- Ge$_{3}$NiPdRu$_{2}$Si (P1), P1-ordered, unlike-pair fraction 17%: HSE12s D(E) averaged from about 0.4 eV below to about 0.4 eV above E$_{F}$ 0.225 states/eV per atom
- Na2SiMoN4 (I-4), +4.5% biaxial strain in the (001) plane, other dimensions held: HISS CBM effective mass 1.18 m0
- Fe$_{5}$Ga (P4/mmm), in the Fe$_{5}$Si lattice: DFT (PBEsol) (remark: doubtful: it relaxed to a cell whose proportions differ from the given one's by over 8%) D(E) averaged from about 0.2 eV below to about 0.2 eV above E$_{F}$ 1.177 states/eV per atom, DOS spin polarization near E$_{F}$ 16.48 %, VRH shear modulus G 100.8 GPa, aggregate Young's modulus Y (VRH) 262.2 GPa, elastic constant C$_{11}$ 282.6 GPa, elastic constant C$_{12}$ 159.0 GPa
- Sc8Te3Se (Amm2): HISS computed bandgap 0.00 eV
- TaNbCo4Al2 (P4/mmm): TPSS magnetic moment per atom 0.50 μB per atom
- PtCu2Al3 (P-3m1): MVS D(E) averaged from about 0.2 eV below to about 0.2 eV above E$_{F}$ 0.191 states/eV per atom
- Ge$_{3}$Nb$_{2}$Si$_{3}$Ta (C2): rev-vdW-DF2 (remark: doubtful: it includes the strain energy of another functional's geometry) enthalpy of formation -0.40 eV/atom
- AgCuHgS$_{4}$Sn (I-4): PET-OMAD-S (machine-learned potential) enthalpy of formation -0.29 eV/atom
- CaTiP2O8 (C2/m), +3.6% biaxial strain in the (100) plane, other dimensions held: hybrid DFT (HSE06) computed lowest direct band-gap energy E$_{dir}$ 3.966 eV, median of the energy distribution of optical transitions 10.94 eV
- FePdS$_{2}$ (P-6m2), uniaxial strain ε = -3% along [0001]: DFT (r2SCAN) (remark: doubtful) V/N 15.8 Å³/atom
- LaIr2Al2 (I4/mmm): DFT (r2SCAN) density 10.04 g/cm³, average nearest-neighbour interatomic distance 2.630 Å, unit-cell parameter a 4.332 Å, c lattice constant 10.17 Å, mean distance d$_{avg}$ of the 5 nearest atoms from the Al site 2.519 Å
- In$_{2}$Ru$_{8}$Sc$_{5}$Ti (P2/m): MACE-MPA-0 (machine-learned potential) VRH shear modulus G 66.14 GPa, aggregate Young's modulus Y (VRH) 172.4 GPa, VRH Poisson's ratio 0.303, polycrystalline longitudinal sound velocity 5.314 km/s, transverse sound velocity v$_{t}$ of the polycrystalline aggregate 2.825 km/s, Debye temperature from elastic constants 369.8 K
- Rb2CuAgHfTe4 (C222), at 2 GPa: DFT (PBEsol) V/N 29.7 Å³/atom
- Cd$_{2}$Eu (Imma): N12 magnetic moment per atom 2.32 μB per atom
- BSb$_{2}$Sc$_{4}$ (I4/mmm): DFT (r2SCAN) V/N 22.0 Å³/atom
- C$_{6}$Si$_{3}$Ti$_{2}$V (P3m1), at p = 4 GPa: DFT (r2SCAN) D(E) averaged from about 0.4 eV below to about 0.4 eV above E$_{F}$ 0.271 states/eV per atom